Computed values

When the (10-10) hexagonal close-packed Al surface (9.8 Å film) is calculated with PBE, the electronic density of states near the Fermi level (within about 0.2 eV) is 0.497 states/eV per atom. When the (10-10) δ-AuSn surface (7.5 Å film) is calculated with PBEsol, the electronic density of states near the Fermi level (within about 0.2 eV) is 0.575 states/eV per atom. We ran PBEsol on cubic MnGe in P2_13 (remark: doubtful) and found that its electronic density of states near the Fermi level (within about 0.2 eV) is 0.715 states/eV per atom. We ran PBE+D3(BJ) on 3C-Ag and found that its electronic density of states near the Fermi level (within about 0.2 eV) is 0.263 states/eV per atom and its average Fermi velocity is 14.29 10⁵ m/s. When the (100) tetragonal LiSc2Ga2 surface in P4/mbm (13.7 Å film) is calculated with rev-vdW-DF2, the electronic density of states near the Fermi level (within about 0.2 eV) is 0.993 states/eV per atom. When PtCuSn2 in Pnnm is calculated with PBE, the electronic density of states near the Fermi level (within about 0.2 eV) is 0.349 states/eV per atom. We ran LDA on monoclinic TiAl4 in C2/m and found that its electronic density of states near the Fermi level (within about 0.2 eV) is 0.487 states/eV per atom. We ran r2SCAN on the (110) L21 TiFe2Sn surface (6.3 Å film) (remark: doubtful) and found that its electronic density of states near the Fermi level (within about 0.2 eV) is 0.676 states/eV per atom, its degree of spin polarisation around E_F is -38.37 % and its largest local spin magnetic moment μ_spin is 2.470 μB. We ran r2SCAN+rVV10 on the (10-10) hexagonal MoN surface in P6_3/mmc (9.9 Å film) and found that its electronic density of states near the Fermi level (within about 0.2 eV) is 0.476 states/eV per atom. We ran vdW-DF-cx on the (11-20) trigonal RuCoNi surface in P3m1 (3.8 Å film) and found that its electronic density of states near the Fermi level (within about 0.2 eV) is 1.649 states/eV per atom, its degree of spin polarisation around E_F is -25.23 % and its largest local spin magnetic moment μ_spin is 1.694 μB. We ran PBEsol on a (001)-oriented slab of Cu3Al2 (about 8 Å thick ({210} on the underlying cubic axes), with In for the outermost Al) and found that its electronic density of states near the Fermi level (within about 0.2 eV) is 0.424 states/eV per atom. When a (111)-oriented slab of Mg2Sn (about 12 Å thick, with In for the outermost Mg) is calculated with PBE, the electronic density of states near the Fermi level (within about 0.2 eV) is 0.432 states/eV per atom. We ran PBEsol on the (110) surface of L10 NiFe in P4/mmm (5.2 Å film) and found that its electronic density of states near the Fermi level (within about 0.2 eV) is 1.036 states/eV per atom and its largest local spin magnetic moment μ_spin is 2.941 μB. When NbSSe in P-3m1 is calculated with LDA, the electronic density of states near the Fermi level (within about 0.2 eV) is 0.892 states/eV per atom. We ran WC on a (001)-oriented slab of WMo (about 13 Å thick ({110} on the underlying cubic axes), with Nb for the outermost Mo) (remark: doubtful: the average over energy may be far from the value at the Fermi level itself, and can even change the other way) and found that its electronic density of states near the Fermi level (within about 0.2 eV) is 0.728 states/eV per atom. When orthorhombic Si3C2Ge in Imm2 is calculated with LDA, the electronic density of states near the Fermi level (within about 0.2 eV) is 0.137 states/eV per atom.